HSE06 run on ordered Ge₁.₅Sn₀.₅SiN₄ [Pm, No. 6] (remark: doubtful: it includes the strain energy of another functional's geometry) finished: mixing enthalpy with respect to P-6 Ge₃Si₃N₈ and P-6 Ge₃Sn₃N₈ = 58.66 meV atom⁻¹